DFT results

CrNi5Cu2 [#139], iron replacing chromium, sublattice concentration 1/4 by PBEsol (remark: doubtful) => DOS near E_F (about ±0.4 eV) 1.155 states/eV per atom, spin polarisation of the electronic states near the Fermi level -0.70 %, M_tot per cell 6.992 μB, maximum local spin moment 2.788 μB
strontium yttrium oxide (SrY2O4) [#63] by r2SCAN => ΔE_f -3.61 eV/atom
Mg4CuIn [C2/c], (100) surface, 7.6 Å film by PBEsol => surface energy σ 0.92 J m-2
TiFe2Ir [#216], gold replacing iridium, sublattice concentration 1/8 by r2SCAN (remark: doubtful) => substitutional energy 1.52 eV